Calculated properties

When an O atom (bonded to 2 In and 2 Ga at 1.87 to 2.38 Å) in amorphous InGaZnO4 (defect-free, quenched sample 3) is calculated with r²SCAN (remark: such values missed their lab check; a learned potential made the glass), the electric quadrupole coupling constant C_Q of the O-17 nucleus is -1.78 MHz and the electric-field-gradient (EFG) asymmetry η is 0.29.

We ran HSE06 on r2SCAN geometries on an O atom (bonded to 2 In and 2 Zn; 3.34 Å from the defect) at interstitial H (charge -1; as a hydroxyl; nearest metals In at 2.5 Å, In at 2.7 Å, Zn at 2.8 Å, Zn at 2.8 Å and In at 2.9 Å) in amorphous indium gallium zinc oxide with an atomic ratio of In:Ga:Zn = 2:1:1 (remark: such values missed their lab check; a learned potential made the glass; the structure isn't a minimum in HSE06; metals trap two of the electrons, and in HSE06 such forms are almost never as stable as charge +1; includes a lasting rearrangement of the glass) and found that its electric quadrupole coupling constant C_Q of the O-17 nucleus is 3.25 MHz.

When an O atom (bonded to 1 In, 1 Ga and 1 Zn at 1.82 to 2.06 Å) in amorphous indium gallium zinc oxide with an atomic ratio of In:Ga:Zn = 1:1:2 (defect-free, melt-quenched sample 4) is calculated with r²SCAN (remark: such values missed their lab check; a learned potential made the glass), the electric quadrupole coupling constant C_Q of the O-17 nucleus is 4.67 MHz and the electric-field-gradient (EFG) asymmetry η is 0.27.